Simulation summary

Crystal  Space group  Theory  Frequency of the lowest Γ-point optical mode (negative values denote imaginary frequencies) [cm^-1]  Direction-averaged optical dielectric constant  Directionally averaged long-wavelength refractive index
BaAgTeF  P4/nmm  GGA-PBEsol  34.38  6.649  2.579